GaMe3 adsorbed on bare α-Al2O3(0001), molecular adsorption, coverage 0.73 nm⁻² by r2SCAN+rVV10 (remark: at best metastable, as a reacted form is lower in r2SCAN+rVV10) => E_def(surface) 0.83 eV, ΔE_def of the adsorbate 1.26 eV, adsorbate-surface interaction energy E_int at the adsorbed geometry -3.89 eV, nonlocal correlation contribution to the adsorption energy (dispersion) -0.46 eV
SF4 adsorbed on bare Ru(0001), coverage 0.99 per nm², intact by r2SCAN+rVV10 (remark: at best metastable, as a reacted form is lower in r2SCAN+rVV10) => E_def(surface) 0.07 eV, ΔE_def of the adsorbate 1.05 eV, adsorbate-surface interaction energy E_int at the adsorbed geometry -2.80 eV, nonlocal correlation contribution to the adsorption energy (dispersion) -0.42 eV, change in zero-point vibrational energy on adsorption -0.03 eV, highest harmonic wavenumber of the adsorbate 675 1/cm